Simulation summary

[r2SCAN] BiMg2O4 [I41/amd], neutral magnesium monovacancy, 28-atom cell: density of states within about 0.4 eV of the Fermi level = 0.170 states/eV per atom
[PBEsol] BiLa2Pd2 [P4/mbm], neutral bismuth-on-palladium antisite, 30-atom cell: density of states within about 0.4 eV of the Fermi level = 0.565 states/eV per atom
[LDA] HfSSe3Ti [P3m1], substitutional antimony on the selenium site (site 6 of 6), 1 in 18: density of states within about 0.4 eV of the Fermi level = 0.419 states/eV per atom
[r²SCAN+rVV10] Co2Hf5Pt [Fmmm], substitutional copper on the cobalt site, 1 in 8: density of states within about 0.4 eV of the Fermi level = 0.952 states/eV per atom
[PBEsol+SOC] AuNi4Sc [F-43m]: density of states within about 0.4 eV of the Fermi level = 1.160 states/eV per atom
[HISS] Al3Ge2Mg3Pd [P-62m], substitutional arsenic on the germanium site, 8.33% As: density of states within about 0.4 eV of the Fermi level = 0.158 states/eV per atom
[PBEsol] Cl5Cr2F2ITl4 [C2/m]: density of states within about 0.4 eV of the Fermi level = 0.213 states/eV per atom, spin polarisation near the Fermi level = 81.02 %, highest zone-centre vibration of the computed cell = 463.3 cm⁻¹, largest spin moment on one atom = 3.149 μB, energy of mixing from Tl2CrFCl3 and Tl2CrFI3 in the Immm structure = 23.29 meV/atom
[WC] HfN6Ti4Zr [Cm]: density of states within about 0.4 eV of the Fermi level = 0.392 states/eV per atom, energy of mixing from HfTi2N3 and ZrTi2N3 in the C2/m structure = 0.455 meV/atom
[vdW-DF3-opt1] Au8CaPt4 [C2/m], substitutional silver on the gold site (next to 6 Au and 4 Pt), 1 in 16: density of states within about 0.4 eV of the Fermi level = 0.466 states/eV per atom
[r²SCAN+SOC] Ag3AuSc2 [P4mm], substitutional indium on the gold site, 1 in 4: density of states within about 0.4 eV of the Fermi level = 0.309 states/eV per atom
[PBEsol] Ag4CuIn [Cm], neutral copper-on-silver antisite (next to 8 Ag and 4 In), 36-atom cell: density of states within about 0.4 eV of the Fermi level = 0.288 states/eV per atom
[MS0] Sc2AgGa2 [P4/mbm], neutral H interstitial, 30-atom cell: density of states within about 0.4 eV of the Fermi level = 0.534 states/eV per atom
[r²SCAN+SOC] LaRhSi2 [C2/c], substitutional potassium on the lanthanum site, 1 in 8: density of states within about 0.4 eV of the Fermi level = 0.495 states/eV per atom
[r²SCAN+SOC] AuIn3Mg12 [P4/mmm], substitutional thallium on the indium site (site 1 of 2), 1 in 6: density of states within about 0.4 eV of the Fermi level = 0.399 states/eV per atom
[HSE06] Al3RhRu3Ti [P4mm], substitutional hafnium on the titanium site, 1 in 4: density of states within about 0.4 eV of the Fermi level = 0.331 states/eV per atom
[r2SCAN] NbNiSi2 [P4/nmm]: density of states within about 0.4 eV of the Fermi level = 0.434 states/eV per atom, spin polarisation near the Fermi level = -20.98 %, largest spin moment on one atom = 0.434 μB
[r²SCAN+SOC] CuSb2Zr6 [P-62m], substitutional indium on the antimony site, 25% In: density of states within about 0.4 eV of the Fermi level = 0.878 states/eV per atom
[r²SCAN+SOC] Cu3Au-type Pt3Sn, substitutional gold on the platinum site, 16.7% Au: density of states within about 0.4 eV of the Fermi level = 0.421 states/eV per atom
[r²SCAN+SOC] L12 AlPt3, substitutional indium on the platinum site, 1 in 24: density of states within about 0.4 eV of the Fermi level = 0.466 states/eV per atom
[r2SCAN] MgNiAu6 [P4/mmm]: density of states within about 0.4 eV of the Fermi level = 0.445 states/eV per atom
[LDA] InLi2Ni [F-43m]: density of states within about 0.4 eV of the Fermi level = 0.433 states/eV per atom
[HSE06] Ca2Ni4InSi3 [P-4m2], neutral Ca vacancy, 30-atom cell: density of states within about 0.4 eV of the Fermi level = 0.416 states/eV per atom
[EV93] Ti6PtSn [Pm-3], neutral Sn vacancy, 32-atom cell: density of states within about 0.4 eV of the Fermi level = 1.286 states/eV per atom
[HSE06] Au3In4La [P4/mmm], neutral indium monovacancy, 32-atom cell: density of states within about 0.4 eV of the Fermi level = 0.389 states/eV per atom